{"formula": "4-layer GaS with AbbA CaaC AccA CbbC stacking", "case": "sites labeled bottom to top, uppercase for anions and lowercase for cations", "xc": "r²SCAN+rVV10", "remark": "not checked against measurements", "interlayer binding energy (per interface) [meV/Å²]": 15.58, "electrostatic potential step (vacuum above minus below) [mV]": 0.0, "out-of-plane 2D polarization (positive upward) [pC/m]": 0.000}